Calculations on electrons in Cu2Te2Se5 (space group C2/m) with r2SCAN with spin–orbit coupling (remark: The undoped crystal's own electrons and holes change the coefficient by 10 μV/K or more up to 10²⁰ per cm³ at 300 K, up to 10²¹ at 600 K and up to 10²¹ at 900 K, and the second set's often at heavier doping and lower temperature too. Those values, of which some even have their sign reversed, hang on the overlap, and on giving electrons and holes the same relaxation time. r2SCAN can close a real gap) yield a highest power factor over relaxation time (300 K) of 5.6 ×10¹⁰ W/(m K² s), a highest power factor over relaxation time (600 K) of 6.4 ×10¹⁰ W/(m K² s) and a highest power factor over relaxation time (900 K) of 6.1 ×10¹⁰ W/(m K² s).
Calculations on hole transport in BaSr3Bi2O (space group I4mm, tetragonal) with HSE06 with spin–orbit coupling yield a Seebeck coefficient at 900 K (doping 1e+18 per cm³) of 376 μV/K, a Seebeck coefficient at 900 K (doping 1e+19 per cm³) of 312 μV/K and a Seebeck coefficient at 900 K (doping 1e+20 per cm³) of 136 μV/K.
Calculations on free carriers (electrons) in Ti4SnO10 (space group P-1, triclinic) with HSE06 with spin–orbit coupling yield a highest power factor over relaxation time (300 K) of 8.0 ×10¹⁰ W/(m K² s), a highest power factor over relaxation time (600 K) of 22 ×10¹⁰ W/(m K² s) and a highest power factor over relaxation time (900 K) of 33 ×10¹⁰ W/(m K² s).
Calculations on MoP4O12 (space group P-1, triclinic) with r2SCAN+U (remark: without LO-TO splitting) yield a top optical phonon of 1348 cm⁻¹.
With r2SCAN with spin–orbit coupling, we obtain for hole transport in Sr2Ca3P4 (space group P2_1/c, monoclinic) (remark: The undoped crystal's own electrons and holes change the coefficient by 10 μV/K or more up to 10¹⁹ per cm³ at 900 K, and the second set's often at heavier doping and lower temperature too. Those values hang on the gap, and on giving electrons and holes the same relaxation time. r2SCAN usually makes a gap too narrow. HSE06 gives these bands a gap of 1.53 eV) a Seebeck coefficient at 900 K (doping 1e+18 per cm³) of 249 μV/K, a Seebeck coefficient at 900 K (doping 1e+19 per cm³) of 535 μV/K, a Seebeck coefficient at 900 K (doping 1e+20 per cm³) of 350 μV/K and a Seebeck coefficient at 900 K (doping 1e+21 per cm³) of 157 μV/K.
Calculations on the XPS Ga 2p signal of CuPt-ordered GaAlAs2 (reference: gallium, in space group 64) with DFT (r2SCAN) yield a binding energy from the valence band top of 1116.51 eV, a binding energy shift of 0.11 eV, an initial state part of the shift of -0.52 eV and a screening part of the shift of 0.63 eV.
With DFT (r2SCAN), we obtain for Ca2Ag3AsO6 (space group C2/m, monoclinic) an energy of formation of -1.62 eV per atom.
With r2SCAN+rVV10 and r2SCAN, we obtain for Zn(N3)2 (space group P2_1/c, monoclinic) a strongest Raman line of 146 cm-1, a strongest Raman line percent of area of 13, a strongest Raman line efficiency of 180 ×10⁻⁹ per cm per sr, a total Raman efficiency of 1400 ×10⁻⁹ per cm per sr and a mean electronic permittivity of 3.03.
Calculations on free carriers (electrons) in CuAlSnSe4 (space group I-4, tetragonal) with HSE06 with spin–orbit coupling yield a Seebeck coefficient at 600 K (doping 1e+18 per cm³) of -431 μV/K, a Seebeck coefficient at 600 K (doping 1e+19 per cm³) of -252 μV/K, a Seebeck coefficient at 600 K (doping 1e+20 per cm³) of -151 μV/K and a Seebeck coefficient at 600 K (doping 1e+21 per cm³) of -69 μV/K.
Calculations on GdScS3 (space group Pnma, orthorhombic) with DFT (r2SCAN) yield a rms displacement along one axis at 298 K (Gd) of 0.100 Å, a rms displacement along one axis at 298 K (Sc) of 0.086 Å and a rms displacement along one axis at 298 K (S) of 0.096 Å.
Calculations on NaSrFeF6 (space group P2_12_12_1, orthorhombic) (absolute temperature 300 K) with r2SCAN+U yield a frequency below which heat is carried (50%) of 39 cm-1 and a frequency below which heat is carried (90%) of 201 cm-1.
Calculations on SrPdF5 (space group C2/c) with DFT (r2SCAN) yield an energy above hull of 27 meV/atom, a cohesive energy of 4.13 eV/atom and a density of 4.05 g/cm³.
Calculations on AsSeI (space group P21/c) with r2SCAN with spin–orbit coupling yield a undoped Seebeck coefficient with scattering by density of states (900 K) of -590 μV/K.
With r2SCAN+U, we obtain for BaFe(SeO4)2 (space group P-1, triclinic) (absolute temperature 300 K) a lattice thermal conductivity within one 100 nm grain (a) of 1.9 W/(m K), a lattice thermal conductivity within one 100 nm grain (b) of 1.9 W/(m K) and a lattice thermal conductivity within one 100 nm grain (c) of 1.4 W/(m K).
Calculations on Sr3InRhO6 (space group R-3c) with DFT (r2SCAN) yield an isochoric specific heat at 298 K of 0.395 J/(g K).
Calculations on PrSF (space group P4/nmm, tetragonal) with r2SCAN with spin–orbit coupling yield a undoped Seebeck coefficient (900 K) of -475 μV/K.